Simulation summary

[r2SCAN with spin–orbit coupling] Sc2ZrNi9 (R-3m, #166): magnetic anisotropy constant = -0.056 MJ/m³, magnetic anisotropy energy = -0.0060 meV per magnetic atom, spin magnetisation = 0.10 T
[r2SCAN] CrAu8In2 (Immm): mean Bader charge (Cr) = 1.03 e, mean Bader charge (Au) = -0.36 e, mean Bader charge (In) = 0.93 e
[r2SCAN+rVV10] YSbI6 (C2): electrons per atom (filled shells, Y 4d) = 1.8, electrons per atom (filled shells, Sb 5s) = 2.0, band centre from the valence band top (filled shells, Sb 5s) = -8.03 eV, electrons per atom (filled shells, Sb 5p) = 2.4, electrons per atom (filled shells, I 5p) = 5.3, band centre from the valence band top (filled shells, I 5p) = -1.67 eV
[r2SCAN+rVV10] C9H18N4O5 (P21, #4): electron density of states mass = 5.8 m_e, effective density of conduction states at 300 K = 3.5e+20 per cm³, distance to the next conduction band = 0.00 eV, hole mass = 2.8 m_e, hole density of states mass = 6.4 m_e, effective density of valence states at 300 K = 4e+20 per cm³
[r2SCAN with spin–orbit coupling] CsRb4I5 (R-3m, #166): valence spin splitting = 0.00 meV, valence spin splitting coefficient α = 0.00 eV Å, conduction spin splitting = 0.00 meV, conduction spin splitting coefficient α = 0.00 eV Å
[HSE06] Cs3Mn2H9 (P63/mmc, #194): computed least direct gap = 2.34 eV
[r2SCAN+U] ZnMnF6 (R-3, #148): shear modulus = 34.0 GPa, Young's modulus = 77.8 GPa, Poisson ratio = 0.14, density = 4.16 g/cm³, hydrostatic bulk modulus = 31.8 GPa, universal anisotropy index = 2.5
[r2SCAN] Ca2Au3ZnGe4 (P-4m2): states at Fermi level with spin-orbit coupling = 0.30 per eV per atom